Formula & Space group & Functional & Permittivity at 633 nm (ε1) & Permittivity at 633 nm (ε2) \\
\hline
Y2Rh3Si & R-3m & DFT-r2SCAN & 0.08 & 23 \\
La3Rh4In7 & #12 & DFT-r2SCAN & -6.1 & 19 \\
La4GeSeS2 & P2/m & r2SCAN+rVV10 & 2.5 & 6.7 \\
Ba2Ag4ZnGa3 & #115 & DFT-r2SCAN & -11 & 16 \\
HfInH & #187 & DFT-r2SCAN & 6.8 & 19 \\
BaAuZn2Ga & #44 & DFT-r2SCAN & -14 & 17 \\
La8As3Te4Se & R-3m & r2SCAN+rVV10 & 4.9 & 1.8 \\
Mg2Zr2C & R-3m & DFT-r2SCAN & -18 & 20 \\
SrPd & #62 & DFT-r2SCAN & -1.2 & 10 \\
SrAuZn2Sn & #107 & DFT-r2SCAN & 1.3 & 23 \\
Ta2NbRh & #123 & DFT-r2SCAN & -8.8 & 27 \\
MgMn4S8 & #216 & DFT-r2SCAN & 5.1 & 7.2 \\
CsCl-type LaAg & Pm-3m & DFT-r2SCAN & -2.6 & 12 \\
NbNi3Al2 & P4/mmm & DFT-r2SCAN & 0.43 & 9.7 \\
Ti2MnFe3 & #166 & DFT-r2SCAN & -4.8 & 33 \\
LaRhAl6 & #123 & DFT-r2SCAN & -2.2 & 21 \\